TiW (Cmmm), (100) surface, 7.8 Å film by DFT-PBE => DOS within ~0.2 eV of E_F 1.226 states/eV per atom
CoCrSi2 (P21), (100) surface, 9.1 Å film by DFT-PBE => DOS within ~0.2 eV of E_F 0.771 states/eV per atom, spin polarization near the Fermi level 15.63 %, maximum local spin moment 1.411 μ_B
rhombohedral CuMn₄ (R3̄m), (101̄1)-oriented surface, 6.4 Å slab by DFT-PBE (remark: doubtful) => DOS within ~0.2 eV of E_F 1.277 states/eV per atom
rhombohedral Bi₂Pt₂ScLu (R3m), (112̄0)-oriented surface, 7.0 Å slab by DFT-PBE (remark: doubtful) => DOS within ~0.2 eV of E_F 0.290 states/eV per atom
rhombohedral CuTa (R3̄m), (112̄0)-oriented surface, 6.9 Å slab by DFT-PBEsol (remark: doubtful) => DOS within ~0.2 eV of E_F 0.816 states/eV per atom
rhombohedral MgCa (R3̄m), (112̄0)-oriented surface, 7.4 Å slab by DFT-PBE => DOS within ~0.2 eV of E_F 1.096 states/eV per atom
fcc technetium, (001)-oriented surface, 11.6 Å slab by PBE+rVV10L => DOS within ~0.2 eV of E_F 1.219 states/eV per atom
beta-brass (ZnCu) (Pm3̄m) by DFT-PBEsol => DOS within ~0.2 eV of E_F 0.245 states/eV per atom, average Fermi velocity 13.53 10⁵ m/s
hafnium monocarbide, slab model of the (001) surface, ~12 Å thick, outermost Hf replaced by V by DFT-PBEsol (remark: doubtful) => DOS within ~0.2 eV of E_F 0.241 states/eV per atom
α-cobalt metal (P6₃/mmc), (0001)-oriented surface, 13.9 Å slab by DFT-PBE => DOS within ~0.2 eV of E_F 0.840 states/eV per atom, spin polarization near the Fermi level -63.10 %, maximum local spin moment 1.761 μ_B
GeSSe (P2/m), sheet, 4 layers by DFT-PBEsol => DOS within ~0.2 eV of E_F 0.149 states/eV per atom
hexagonal Au₂Sr (P6/mmm), (112̄0)-oriented surface, 12.0 Å slab by DFT-PBE => DOS within ~0.2 eV of E_F 0.289 states/eV per atom
dhcp aluminium, (0001)-oriented surface, 4.6 Å slab by PBE+D3 => DOS within ~0.2 eV of E_F 0.603 states/eV per atom
orthorhombic Al₃NiRu₂ (Cmmm) by DFT-PBE (remark: doubtful) => DOS within ~0.2 eV of E_F 0.254 states/eV per atom
orthorhombic manganese monophosphide (Pnma), (100)-oriented surface, 7.8 Å slab by DFT (LDA) (remark: doubtful) => DOS within ~0.2 eV of E_F 1.030 states/eV per atom
hexagonal NbSSe (P6₃mc), free-standing 2D crystal, 1 ML by DFT (LDA) => DOS within ~0.2 eV of E_F 0.912 states/eV per atom
Mn2Fe3 (Immm), (001) surface, 6.3 Å film by DFT-PBE (remark: doubtful) => DOS within ~0.2 eV of E_F 1.678 states/eV per atom, spin polarization near the Fermi level -35.69 %, maximum local spin moment 2.374 μ_B
monoclinic TiZrSe₃Te (Pm), free-standing 2D crystal, 3-layer by DFT (LDA) (remark: doubtful: differences from other cells or methods may come from unequal k-meshes, smearings or other settings) => DOS within ~0.2 eV of E_F 0.268 states/eV per atom
tetragonal WSi2 (I4/mmm), (110) surface, 9.1 Å film by DFT-PBEsol => DOS within ~0.2 eV of E_F 0.531 states/eV per atom
orthorhombic sulphur (Cmmm) by DFT-PBE => DOS within ~0.2 eV of E_F 0.462 states/eV per atom, average Fermi velocity 14.62 10⁵ m/s
TaNbN (P3m1), (11-20) surface, 6.2 Å film by BLYP => DOS within ~0.2 eV of E_F 0.727 states/eV per atom
NbMoS4 (Pmma), sheet, 2 layers by DFT (LDA) => DOS within ~0.2 eV of E_F 0.509 states/eV per atom
tetragonal Al₂NiCo (P4/mmm), (110)-oriented surface, 4.0 Å slab by DFT-PBE => DOS within ~0.2 eV of E_F 0.811 states/eV per atom
NiPd (P-3m1), (10-10) surface, 9.3 Å film by DFT-PBE => DOS within ~0.2 eV of E_F 1.629 states/eV per atom, spin polarization near the Fermi level -69.73 %, maximum local spin moment 0.826 μ_B